Q: What does DFT (r2SCAN) give for a cobalt-for-rhodium substitution (Co(Rh)) in MgRh2NiC (P4/mmm) (1 in 12)?
A: The N(E) within ~0.4 eV of EF is 0.415 states/eV per atom.

Task: estimate the DFT (r2SCAN) result for Ba2CuZnO4 (P4/mmm).
Answer: N(E) within ~0.4 eV of EF 0.093 states/eV per atom

Q: What does hybrid DFT (HSE06) give for a gold-for-aluminum substitution (Au(Al)) in TiCu2Al (Fm-3m) (1 in 8)?
A: The N(E) within ~0.4 eV of EF is 0.278 states/eV per atom.

Q: What does HISS+SOC give for Fe2P-type Pt2Ge (P-62m)?
A: The N(E) within ~0.4 eV of EF is 0.164 states/eV per atom.

Q: What does r²SCAN+D3(BJ)+SOC give for Rh3Cu3S8 (R-3m)?
A: The N(E) within ~0.4 eV of EF is 0.625 states/eV per atom.

Q: What does vdW-DF-C09 give for a neutral sulfur vacancy (V(S)) (site 4 of 4) in TaMoS4 (R3m) (24-atom cell)?
A: The N(E) within ~0.4 eV of EF is 0.464 states/eV per atom.

Q: What does DFT (r2SCAN) give for Al substituting for Ge (next to 1 Ge, 2 Ir and 1 Rh) in Ca2IrRhGe4 (Amm2) (1 in 16)?
A: The N(E) within ~0.4 eV of EF is 0.384 states/eV per atom.

Q: What does optB88-vdW give for a platinum-for-aluminum substitution (Pt(Al)) (site 2 of 2) in Al4Zr2C5 (R-3m) (25% Pt)?
A: The N(E) within ~0.4 eV of EF is 0.167 states/eV per atom.

Task: estimate the DFT (r2SCAN) result for Ta3W4Mo2 (P-3m1).
Answer: N(E) within ~0.4 eV of EF 0.484 states/eV per atom

Task: estimate the r²SCAN+SOC result for an aluminum-for-tin substitution (Al(Sn)) (site 2 of 4) in La3Ru2Sn7 (P2/m) (1 in 14).
Answer: N(E) within ~0.4 eV of EF 0.596 states/eV per atom

Task: estimate the HSE06+D3(BJ) result for a tantalum-for-molybdenum substitution (Ta(Mo)) (site 1 of 2) in TiMo2VS8 (P3m1) (1 in 6).
Answer: N(E) within ~0.4 eV of EF 0.133 states/eV per atom, spin polarization P close to the Fermi level 6.01 %, net spin magnetic moment per cell 3.002 Bohr magnetons and largest single-site spin moment (m_max) 1.110 Bohr magnetons

Task: estimate the TPSS result for LaScCu2Ni2 (P-3m1).
Answer: N(E) within ~0.4 eV of EF 0.646 states/eV per atom

Q: What does WC give for a neutral C vacancy (next to 2 Mo, 2 Ta and 2 W) in TaW2Mo3C3 (Cm) (27-atom cell)?
A: The N(E) within ~0.4 eV of EF is 0.471 states/eV per atom.

Task: estimate the DFT (r2SCAN) result for Au substituting for Cu in CuIn5 (I4/mcm) (1 in 4).
Answer: N(E) within ~0.4 eV of EF 0.368 states/eV per atom

Task: estimate the r²SCAN+SOC result for SnSi3C2Ge2 (P3m1).
Answer: N(E) within ~0.4 eV of EF 0.095 states/eV per atom

Q: What does r²SCAN+SOC give for a neutral Pt vacancy (12-fold site) in LaPt3B (Pm) (30-atom cell)?
A: The N(E) within ~0.4 eV of EF is 0.239 states/eV per atom.

Task: estimate the DFT (r2SCAN) result for Zn2Al3 (P-3m1).
Answer: N(E) within ~0.4 eV of EF 0.340 states/eV per atom

Task: estimate the optB86b-vdW result for Zn4Al3 (P6_3/m).
Answer: N(E) within ~0.4 eV of EF 0.356 states/eV per atom

Q: What does hybrid DFT (HSE06) give for Cu substituting for Ge in Ti5Ge3 (P63/mcm) (1 in 12)?
A: The N(E) within ~0.4 eV of EF is 0.432 states/eV per atom.

Task: estimate the mBEEF result for a neutral B interstitial in MgAgSn (I4/mmm) (30-atom cell).
Answer: N(E) within ~0.4 eV of EF 0.350 states/eV per atom

Task: estimate the DFT (r2SCAN) result for a cadmium-for-indium substitution (Cd(In)) (site 1 of 3) in In3Ga3P2Sb4 (Cm) (1 in 9).
Answer: N(E) within ~0.4 eV of EF 0.138 states/eV per atom

Task: estimate the optB88-vdW result for a neutral niobium-on-tungsten antisite (Nb(W)) in TiW2NbSe8 (P-6m2) (36-atom cell).
Answer: N(E) within ~0.4 eV of EF 0.469 states/eV per atom

Task: estimate the rSCAN result for P substituting for N (site 5 of 7) in Hf3Zr3TiN7 (I4mm) (14.3% P).
Answer: N(E) within ~0.4 eV of EF 0.343 states/eV per atom

Task: estimate the DFT-PBEsol result for Ta substituting for W (site 1 of 2) in W2Ru3Ir3 (P-6m2) (1 in 6).
Answer: N(E) within ~0.4 eV of EF 0.650 states/eV per atom

Q: What does DFT (LDA) give for Rh4Zn2SnSi (P4/mmm)?
A: The N(E) within ~0.4 eV of EF is 0.329 states/eV per atom.

Q: What does SOGGA give for a nickel-for-cobalt substitution (Ni(Co)) (site 2 of 2) in MoCo6Al (P-6m2) (1 in 18)?
A: The N(E) within ~0.4 eV of EF is 1.210 states/eV per atom, the spin polarization P close to the Fermi level is -34.54 %, the net spin magnetic moment per cell is 13.59 Bohr magnetons and the largest single-site spin moment (m_max) is 0.983 Bohr magnetons.

Task: estimate the DFT-PBEsol result for a lanthanum-for-calcium substitution (La(Ca)) in CaCu2O3 (Pmmn) (1 in 8).
Answer: N(E) within ~0.4 eV of EF 0.312 states/eV per atom

Task: estimate the DFT (LDA) result for Ca3Ag2Zn (P4/mmm).
Answer: N(E) within ~0.4 eV of EF 0.693 states/eV per atom

Q: What does r²SCAN+SOC give for Ir13AuRh2 (Pmma) (middle pair)?
A: The N(E) within ~0.4 eV of EF is 0.944 states/eV per atom.

Q: What does rMS-RPBEl give for CaRu4Sn6 (I-42m)?
A: The N(E) within ~0.4 eV of EF is 0.683 states/eV per atom.

Q: What does DFT-PBEsol give for a neutral copper vacancy (V(Cu)) in AgCu4Sn (F-43m) (24-atom cell)?
A: The N(E) within ~0.4 eV of EF is 0.380 states/eV per atom.

Q: What does hybrid DFT (HSE06) give for a neutral In vacancy (site 2 of 2) in MoPt12In3 (P4/mmm) (32-atom cell)?
A: The N(E) within ~0.4 eV of EF is 0.553 states/eV per atom.